Simulation summary

Calculations on BaTiO3 [P4mm] (tetragonal perovskite structure, in tension along [110], other stresses relaxed) with RPBE (remark: in r2SCAN the structure is unstable, or nearly so, even before it's strained) yield a true tensile stress (at 1% tensile strain) of 1.74 GPa, a true tensile stress (at 2.5% tensile strain) of 4.53 GPa, a true tensile stress (at 5% tensile strain) of 9.17 GPa, a true tensile stress (at 7.5% tensile strain) of 13.5 GPa, a true tensile stress (at 10% tensile strain) of 17.5 GPa and a true tensile stress (at 12.5% tensile strain) of 21.2 GPa.

With r2SCAN ΔSCF on r2SCAN+rVV10 geometries, we obtain for hydroxylated monoclinic HfO2(-111), with 2.3 terminal OH and 2.3 bridging OH per nm² (remark: its lab check passed, but had no case like this) a core-level O 1s binding energy (interior line, about 5 Å deep, from the vacuum level, calibrated to one measured line) of 535.20 eV.

Calculations on Si2Cl6 adsorbed on a full inhibitor layer of (dimethylamino)trimethylsilane (bound by SiMe3(NMe2) + H* → SiC3H9* + C2H7N; 2.8 per nm²), less one molecule per cell, on OH-terminated amorphous SiO2 (4.1 OH nm⁻²) (10 Pa gas pressure, 1.45 nm² cell) with transition-state theory on r2SCAN+rVV10 (remark: not checked against measurements; one patch of a glass that a learned potential made; the slab has a lower form; with estimated vibrations) yield a log10 of the equilibrium fractional coverage by the intact molecule, ignoring reactions (400 °C) of -9.6.

With DFT (LDA), we obtain for 4H hexagonal CaTiO3 (stress-free) (remark: not checked against measurements; the 4H hexagonal cell's phonons weren't tested) an energy relative to the perovskite phase of 505.4 meV per formula unit.

Calculations on the reaction ScI* + F* + HI(g) → ScI2* + HF(g) at a top Sc atom (originally bonded to 6 F) on ScF3(100) surface at a six-coordinate site (1.62 nm² surface cell) with ωB97M-V//r2SCAN+rVV10 (remark: not checked against measurements) yield a reaction energy of the ligand's uptake of 0.10 eV.

With LAK on r2SCAN geometries, we obtain for an O atom (bonded to 2 In and 2 Zn; 2.98 Å from the defect) at an O vacancy (charge +2; the missing O was bonded to 3 In and 1 Zn; nearest metals In at 2.4 Å, In at 2.5 Å, Zn at 2.7 Å, In at 2.9 Å and Zn at 3.1 Å) in amorphous oxide with a metal composition of In:Ga:Zn = 5:1:6 (remark: such values missed their lab check; a learned potential made the glass) a quadrupole coupling C_Q of ¹⁷O of -2.15 MHz.

With DFT-r2SCAN, we obtain for an unsupported 1.01-nm-thick nanosheet with (0001) faces, made of hexagonal tantalum nitride [P-6m2, hexagonal] (7-atomic-layer slab, Ta termination on both surfaces, 300 K, current ∥ [1-100]) (remark: not checked against measurements; magnetic here, unlike the bulk, perhaps spuriously; functionals differ widely on its moments; another spin state competes) a ballistic conductance per width (Fermi level shifted by -0.2 eV) of 8.99 G₀/nm, a ballistic conductance per width (Fermi level shifted by -0.1 eV) of 7.51 G₀/nm, a ballistic conductance per width (Fermi level shifted by +0.1 eV) of 5.63 G₀/nm and a ballistic conductance per width (Fermi level shifted by +0.2 eV) of 5.01 G₀/nm.

Calculations on an O atom (bonded to 1 In, 1 Ga and 1 Zn; 3.31 Å from the defect) at an O vacancy (charge +2; the missing O was bonded to 2 In and 1 Ga; nearest metals In at 2.1 Å, In at 2.3 Å, Ga at 2.7 Å, Ga at 3.3 Å and Ga at 3.9 Å) in low-density amorphous InGaZnO4 (4.75 g/cm³) with HSE06 on r2SCAN geometries (remark: such values missed their lab check; a learned potential made the glass) yield a quadrupole coupling C_Q of ¹⁷O of 4.76 MHz.

With transition-state theory on rev-vdW-DF2//r2SCAN+rVV10, we obtain for the reaction Ru(chd)(CO)3 → C9H7O3Ru* + H* (by C-H scission; Ru(chd)(CO)3 = tricarbonyl(1,3-cyclohexadiene)ruthenium) at a full inhibitor layer of ethanol (bound by EtOH → C2H5O* + ½ H2; 5.7 per nm²), less one molecule per cell, on Ru(0001) (clean surface) (10 Pa gas pressure, 1.57 nm² cell) (remark: not checked against measurements; an unconfirmed saddle; the inhibitors move aside, over an unknown barrier; with estimated vibrations) a Arrhenius activation energy of the reaction from the adsorbed state (250 °C) of 1.01 eV, a log10 of the rate constant of the reaction from the adsorbed state in s⁻¹ (250 °C) of 0.5, a log10 of the reverse rate constant in s⁻¹ (250 °C) of 4.7 and a log10 of the reaction probability per collision (250 °C) of -12.8.

With r2SCAN+rVV10 with HSE06 band edges, we obtain for the Ru interstitial in γ-indium monoselenide [R3m, rhombohedral] (remark: a lower state may be missing; less sure for a partly filled d or f shell; a charge may not be stable) a transition level above valence band (0/-1) of 1.15 eV and a transition level below conduction band (0/-1) of 0.00 eV.

Calculations on the reaction In(HCOO)* + 2 F* → In vacancy + InF2(HCOO)(g) at a top In atom (originally bonded to 3 O and 3 F) on F-covered bixbyite In2O3(111) with 3.4 F atoms per nm² (1.78 nm² surface cell) with HSE06-D3(BJ)//r2SCAN+rVV10 (remark: not checked against measurements; a state may be metastable) yield a desorption energy of the etch product of 5.67 eV.

With rev-vdW-DF2, we obtain for oxygen ingress at the Al/Co-terminated (110) face of CoAl (oxygen at 1.5 atoms per nm², moving from its lowest energy minimum at depths up to 2.15 Å to its lowest at depths of 2.15 to 4.3 Å) (remark: not checked against measurements) an overall barrier (without zero-point energy) of 0.75 eV, a zero-point correction to the barrier of -0.02 eV and a rate prefactor (300 °C) of 7.5e+12 s⁻¹.

Calculations on L12 ZrRh3 [Pm-3m, cubic] (after r2SCAN structural relaxation) with DFT-HSE06 yield a mean Fermi velocity of 6.84 ×10⁵ m/s.

Calculations on the gas-phase reaction InMe3(PMe3) → InMe3 + PMe3 with r2SCAN-D4//PBE0-D3(BJ) (remark: this method missed its lab check) yield a bond dissociation enthalpy at 298 K of 71.1 kJ/mol.

Calculations on the gas-phase dissociative ionization e⁻ + Fe(C2Me2)(CO)3 → Fe(C2Me2)(CO)2 + CO⁺ + 2 e⁻ (C2Me2: 2-butyne) with PBE0-D3(BJ)//ωB97X-D3(BJ) (remark: not checked against measurements; the double hybrid and the other functionals disagree) yield a thermochemical threshold energy at 0 K of 15.25 eV.

Calculations on an O atom (bonded to 2 In, 1 Ga and 1 Zn at 1.86 to 2.26 Å) in amorphous oxide with a metal composition of In:Ga:Zn = 1:2:1 (defect-free, melt-quenched sample 2) with r2SCAN with semicore states (remark: such values missed their lab check; a learned potential made the glass) yield a quadrupole coupling C_Q of ¹⁷O of 3.05 MHz.

With ωB97M-V//ωB97X-D3(BJ), we obtain for CH2FO⁻(g) → CH2F⁻(g) + O(g) (parent molecule: fluoromethoxy radical) (remark: not checked against measurements) a dissociation energy at 0 K of 6.66 eV.

With r2SCAN+rVV10, we obtain for the reaction B2H6 → H* + B2H5* (dissociative adsorption) on clean (111) surface of Ir (1.02 nm² surface cell) (remark: this method missed its lab check on barriers; no saddle was found) an activation barrier (from the start of the path) of 0.00 eV.

Calculations on the (10-12) surface of WAl5 [P6322] (outer planes as cut: Al2/Al2/AlW/Al2 at depths of 0.0/0.5/1.0/1.5 Å) with rev-vdW-DF2 (remark: not checked against measurements) yield a work function of 4.39 eV.

With RPBE + dilute-defect thermodynamics, we obtain for the Al vacancy in cubic Al2La [Fd-3m, cubic] (remark: the same calculation in r2SCAN missed its lab check on diffusion in compounds) an effective (Arrhenius) formation energy at 300 °C (stoichiometric crystal) of 1.28 eV, an effective (Arrhenius) formation energy at 300 °C (0.2 at.% excess Al) of 1.80 eV and an effective (Arrhenius) formation energy at 300 °C (0.2 at.% excess La) of 0.70 eV.

Calculations on the reaction Mo(cht)(CO)3 → Mo(cht)(CO)3* (between the inhibitors; Mo(cht)(CO)3 = tricarbonyl(cycloheptatriene)molybdenum) at a full inhibitor layer of bis(dimethylamino)dimethylsilane (bound by SiMe2(NMe2)2 → SiC6H17N2* + ½ H2; 2.0 per nm²) on Mo(110) (clean surface) (1.54 nm² supercell) with optB88-vdW//r2SCAN+rVV10 (remark: not checked against measurements; the inhibitors move aside, over an unknown barrier) yield a reaction energy (from the separated reactants to the adsorbed products) of -2.34 eV.

With ωB97M-V/SMD//B3LYP-D4, we obtain for the first intermediate in the aqueous cleavage of the Sn-O bond of Sn(CH3)(OH)2-OSn(OH)2CH3 (a cluster model of a tin-oxo resist) by HF2⁻ with NH4⁺ (3 further explicit waters, etchant at 1 mol/L, its parts already together, a path on which the metal first binds the new group; at this point: with the bond whole and a new group other than water on the metal) a Sn-O Wiberg bond order (bond to the leaving group) of 0.65, an intrinsic atomic orbital charge on the central Sn of 1.87 e, an intrinsic atomic orbital charge on the leaving O of -1.00 e and a Sn-F Wiberg bond order (new bond) of 0.42.

Calculations on rock-salt lanthanum bismuthide (after r2SCAN structural relaxation) with HSE06 + Boltzmann transport with a constant relaxation time (remark: the same calculation in r2SCAN missed its lab check on Hall coefficients for a constant mean free path; without dispersion, so weakly bound layers or chains may lie too far apart; its Fermi surface is small, so slight doping could change this greatly; the mean Hall coefficient's sign depends on the scattering that is assumed) yield an ordinary weak-field Hall coefficient at 295 K (negative if electron-like) of -34.8 ×10⁻¹⁰ m³/C.

Calculations on an O atom (bonded to 4 In; 3.05 Å from the defect) at interstitial H (charge -1; as a hydroxyl; nearest metals In at 2.6 Å, In at 2.8 Å, In at 2.8 Å, In at 2.9 Å and Ga at 3.0 Å) in amorphous oxide of In and Ga in the atomic ratio 3:1 with DFT-r2SCAN (remark: not checked against measurements; a learned potential made the glass; the structure isn't a minimum in HSE06; it may ionize in a larger cell; metals trap two of the electrons, and in HSE06 such forms are almost never as stable as charge +1; includes a lasting rearrangement of the glass; without the cell's charged background, about 0.2 eV higher per unit of positive charge; with the core hole its sign may differ) yield an initial-state O 1s binding-energy shift (relative to its element's mean in the defect-free film) of 0.00 eV and an initial-state O 1s binding-energy shift (relative to the same atom without the defect) of -0.59 eV.

Calculations on a missing silicon atom near the interface of pseudomorphic Si0.75Ge0.25 on Si(001) (at a depth of 7.6 Å in the Si0.75Ge0.25 from interface 1, with 1 Ge + 3 Si as nearest neighbors) with DFT-HSE06 (remark: one site in one model) yield a net spin moment (charge state +1) of 1 μB, a shortest distance across the vacancy, Si-Ge (charge state +1) of 3.01 Å and a largest Hirshfeld spin of one atom, on Si (charge state +1) of 0.40 μB.

Calculations on loss of one H atom from adsorbed CH3C(CH3)NCH to the surface, forming CH3C(CH2)NCH* and H*, on Si-terminated CoSi2(111) with optB88-vdW//rev-vdW-DF2 (remark: the same calculation in rev-vdW-DF2 missed its lab check) yield an activation barrier from the adsorbed reactant of 1.05 eV.

Calculations on Se on a lattice site in diamond-cubic germanium [Fd-3m, cubic] (using measured cell parameters, net charge +2) with DFT-r2SCAN (remark: such values missed their lab check; one k-point can split like atoms by about 0.3 eV) yield an initial-state Ge 2p binding-energy shift from the perfect crystal (mean over 4 atoms 2.6 Å from the defect's centre) of 1.13 eV and an initial-state Ge 2p binding-energy shift from the perfect crystal (mean over 12 atoms 4.0 Å from the defect's centre) of 0.46 eV.

With scalar-relativistic r2SCAN, we obtain for the Co + Te system (two neutral atoms in free space) (lowest electronic state identified) a highest occupied orbital energy (0.7 Å apart) of -5.82 eV, a highest occupied orbital energy (0.8 Å apart) of -6.07 eV, a highest occupied orbital energy (0.9 Å apart) of -6.13 eV, a highest occupied orbital energy (1 Å apart) of -5.59 eV, a highest occupied orbital energy (1.1 Å apart) of -4.89 eV and a highest occupied orbital energy (1.2 Å apart) of -4.82 eV.

With TASK, we obtain for interstitial-type O defect near the boundary of non-crystalline HfO2 on non-crystalline InGaZnO4 (1.4 Å from interface 1 in a-InGaZnO4, bonded to 1 O for q = +2 and to 1 Ga + 3 Zn for q = -2) (remark: one site in one model; includes a wider rearrangement of the stack; the defect moves or rebonds away from this site; the same calculation in HSE06 missed its lab check) a transition level above valence band of amorphous InGaZnO4 (0/-2) of 1.12 eV.

With DFT-HSE06, we obtain for Ge at the Mg position in cubic magnesium oxide [Fm-3m, cubic] (global-minimum configuration found for each charge state) (remark: not checked against measurements) a change in formation energy at a hydrostatic volume change of -1.5% (charge 0) of 152 meV, a change in formation energy at a hydrostatic volume change of +1.5% (charge 0) of -146 meV, a change in formation energy at -2% biaxial strain in the (001) plane (charge 0) of 292 meV, a change in formation energy at +2% biaxial strain in the (001) plane (charge 0) of -249 meV, a change in formation energy at -1% strain under uniaxial stress along [110] (charge 0) of 64 meV and a change in formation energy at +1% strain under uniaxial stress along [110] (charge 0) of -64 meV.

With HSE06 ΔSCF on r2SCAN geometries, we obtain for In on Sn's site next to a vacancy of O in rutile SnO2 [P42/mnm] (charge +1, atom: Sn with 5 O at 1.95 to 2.04 Å, 2.3 Å from the defect) (remark: such values missed their lab check, which had only other elements) a core-level Sn 3d binding-energy shift (relative to the perfect crystal) of 0.87 eV.

Calculations on the As–vacancy pair (E center) in diamond cubic silicon (charge 0, spin 1/2, about Cs symmetry, nucleus: Si with 4 Si at 2.36 Å, 5.92 Å from the atom with the most spin, mean of 2 alike) with DFT-HSE06 (remark: the isotropic part lacks core polarization) yield a principal ²⁹Si hyperfine value (smallest in size) of -9.27 MHz, a principal ²⁹Si hyperfine value (middle in size) of -9.69 MHz and a principal ²⁹Si hyperfine value (largest in size) of -15.3 MHz.